According to LAK, Ti2NiPtGe2 in P-4m2 (remark: doubtful: it includes the strain energy of another functional's geometry) has an alloy formation enthalpy from the F-43m parent compounds TiPtGe and TiNiGe of 19.65 meV/atom. According to HSE, Ti4Ni3PtGe4 in P-43m, #215 (remark: doubtful: it includes the strain energy of another functional's geometry) has an alloy formation enthalpy from the F-43m parent compounds TiPtGe and TiNiGe of 20.55 meV/atom.